Within PBEsol, face-centered cubic La is found to have an a-axis lattice constant of 5.135 angstrom, a density of 6.814 g cm⁻³, a ⟨dNN⟩ of 3.631 angstrom and an avg. distance from La to its 12 NNs of 3.631 angstrom. Experimentally, it has a = 5.296 Å (β fcc, phase stable above 330 C) and a density of 6.19 g/cm³ (ccp, 298 K). Within HSE06, Al4P3N [P-43m] is found to have a calculated VBM–CBM gap of 1.30 eV.